formula	symmetry	system	theory	phonon frequency below which 50% of the heat is carried for a grain size of 100 nm [cm⁻¹]	phonon frequency below which 90% of the heat is carried for a grain size of 100 nm [cm⁻¹]
HfNI	R-3m	at 600 K	r²SCAN+rVV10	76	133
O4PrTa	P21/c, no. 14	absolute temperature 300 K	DFT (r2SCAN)	78	315
AsBe2P3Si2	C2, no. 5	absolute temperature 600 K	DFT (r2SCAN)	118	224
O4SiV2	Fd-3m, no. 227	absolute temperature 600 K	r²SCAN+U	143	270